DFT results

Formula; System; Method; Remark; Classical activation energy for hole capture at charge +1, from the CC diagram [eV]; Nonradiative hole capture barrier in the Marcus approximation, charge state +1 before capture [eV]
baddeleyite-type HfO2; substitutional As on the O site, O site with Hf coordination number 3 and average bond distance 2.08 Å, supercell moment 1 μB for charge +2, 0 μB for charge +1, metastable atomic arrangement for charge +1; HSE; "it has rearranged away from the named sites; one charge is never the lowest (negative U); the host also self-traps holes; such barriers missed their lab check, and real ones can be far lower"; 1.02; 0.89